Calculated properties

* (111)-oriented polar orthorhombic ZrO2 (space group Pca2_1) between short-circuited (0001)-oriented ruthenium electrodes, 6 cation planes thick, hcp Ru strained to fit the film, abrupt single-domain model, polarization counted from cubic fluorite, polarized from bottom to top, with one O vacancy just above cation plane 4 from the bottom (by its place in the cubic fluorite), on a site that is fourfold in the bulk, one per 46 Å², neutral cell: r2SCAN+rVV10 (remark: not checked against measurements) vacancy formation energy (relative to O2 at 0 K, uncorrected) 6.38 eV, number of electrons that the defect gives the bottom electrode's own atoms (Bader) 0.02, number of electrons that the defect gives the top electrode's own atoms (Bader) 0.06